{"compound": "Au2Ag3", "space_group": "C2/m", "system": "(001) surface, 9.1 Å film", "method": "vdW-DF-cx", "theoretical Eg [eV]": 0.00}
{"compound": "NbVO₅", "space_group": "P2₁/m", "system": "(010) slab, 7.4 Å thick layer", "method": "HSE06", "theoretical Eg [eV]": 3.48}
{"compound": "Pb₃CdSeTe₃", "space_group": "Amm2", "system": "(010) slab, 8.8 Å thick layer", "method": "r2SCAN", "theoretical Eg [eV]": 1.27}
{"compound": "Mg₂Hf₂SbAs", "space_group": "Cmcm", "method": "r2SCAN", "theoretical Eg [eV]": 0.00}
{"compound": "Ag₃Cu₂Al₃", "space_group": "R3m", "system": "(11-20) slab, 5.7 Å thick layer", "method": "HSE12s", "theoretical Eg [eV]": 0.00}
{"compound": "Ca₄Zn₃Sn", "space_group": "R-3m", "method": "HISS", "theoretical Eg [eV]": 0.00}
{"compound": "Na₂LiSc₆Nb₃N₁₂", "space_group": "Fmm2", "method": "sX-LDA", "theoretical Eg [eV]": 1.62}
{"compound": "CdSbTe₂Cl", "space_group": "C2/m", "method": "HSE06", "theoretical Eg [eV]": 1.41}
{"compound": "KHg2AlS4", "space_group": "I222", "system": "(010) surface, 11.2 Å film", "method": "r2SCAN+D3(BJ)-ATM", "theoretical Eg [eV]": 2.27}
{"compound": "RuRhNi₂", "space_group": "I-4m2", "method": "HSE12s", "theoretical Eg [eV]": 0.00}
{"compound": "VHf₂Se₂S₄", "space_group": "C2/m", "method": "HSE06", "remark": "doubtful", "theoretical Eg [eV]": 0.20}
{"compound": "Sc₄FeGa", "system": "film, in (010) orientation,, around 12 Å in thickness, indices relative to the ordered structure's axes, outermost Sc exchanged for Ti", "method": "HSE06", "theoretical Eg [eV]": 0.00}
{"compound": "Zr₂FePd", "space_group": "P4/mmm", "system": "(110) slab, 4.5 Å thick layer", "method": "PBEsol+DMFT", "theoretical Eg [eV]": 0.00}
{"compound": "VPt₈", "system": "film, in (110) orientation,, thickness of about 12 Å, with substitution of the outermost Pt by Pd", "method": "PBEsol", "theoretical Eg [eV]": 0.00}
{"compound": "IrNi2Sb6", "space_group": "P-31m", "system": "(11-20) surface, 9.9 Å film", "method": "r2SCAN", "theoretical Eg [eV]": 0.00}
{"compound": "TaNi₂S₃", "space_group": "P2₁/m", "method": "LDA", "theoretical Eg [eV]": 0.00}
{"compound": "Ga₃AlN₂P₂", "space_group": "R3m", "method": "HSE06", "theoretical Eg [eV]": 0.00}
{"compound": "LaCrF₆", "space_group": "Fm-3m", "system": "(001) slab, 8.4 Å thick layer", "method": "PBEsol+DMFT", "theoretical Eg [eV]": 3.65}
{"compound": "Sn₃SiC₂", "space_group": "P1", "method": "r2SCAN", "theoretical Eg [eV]": 0.00}
{"compound": "Ti₃Ir₂CoIn₂Al", "space_group": "Amm2", "method": "MS-PBEl", "theoretical Eg [eV]": 0.00}
{"compound": "RuSn₂", "space_group": "I4/mcm", "system": "(100) slab, 9.5 Å thick layer", "method": "HSE06", "theoretical Eg [eV]": 0.00}
{"compound": "Cs₆AgAu₃I₂", "space_group": "C2", "method": "PBE0", "theoretical Eg [eV]": 3.00}
{"compound": "Sc₅SiSe₄", "space_group": "I4/m", "system": "(100) slab, 4.3 Å thick layer", "method": "optB88-vdW", "theoretical Eg [eV]": 0.00}
{"compound": "GeO₂", "system": "film, in (001) orientation,, approximately 10 Å thick", "method": "HSEsol", "theoretical Eg [eV]": 3.74}
{"compound": "Ti₃Ni", "system": "film, in (001) orientation,, thickness of about 8 Å, with substitution of the outermost Ni by Pt", "method": "PBEsol", "theoretical Eg [eV]": 0.00}
{"compound": "ScHf2Zn9", "system": "(100) film, about 8 Å thick (on the ordered crystal's own axes)", "method": "HISS", "theoretical Eg [eV]": 0.00}
{"compound": "Mg₃CuAl₃Ge₂", "space_group": "P-62m", "method": "r2SCAN+D3(BJ)", "theoretical Eg [eV]": 0.00}
{"compound": "CaAu₂GaAl", "system": "film, in (100) orientation,, thickness of about 8 Å, with substitution of the outermost Al by Zn", "method": "HSEsol+SOC", "theoretical Eg [eV]": 0.00}
{"compound": "Rb₂NaLaF₆", "space_group": "I4/m", "system": "(100) slab, 6.3 Å thick layer", "method": "HISS", "theoretical Eg [eV]": 8.18}
{"compound": "AgCu2GaS4", "space_group": "Pmn21", "system": "(110) surface, 9.7 Å film", "method": "LDA", "theoretical Eg [eV]": 0.00}
{"compound": "ZrTa₂SiC₄", "space_group": "P3m1", "system": "(11-20) slab, 8.4 Å thick layer", "method": "HSE06", "theoretical Eg [eV]": 0.00}
{"compound": "Sr₂Pd₂Ga", "space_group": "C2/c", "system": "(100) slab, 9.8 Å thick layer", "method": "rMS-RPBEl", "theoretical Eg [eV]": 0.00}